First-principles data

rev-vdW-DF2 gives B2_ads on rhodium (211) a shortest bond from adsorbate B to surface Rh of 2.02 Å and a B-B bond length within the adsorbate of 1.84 Å.